Formula & Functional & Remark & Conduction band offset (second layer relative to the first layer) [eV] \\
\hline
La0.5Bi0.5Al0.75Sc0.25O3/LaAlO3 heterojunction on La0.5Bi0.5Al0.75Sc0.25O3(001) & a dielectric-dependent hybrid with spin–orbit coupling & this method failed a lab check: barrier for electrons & 1.25 \\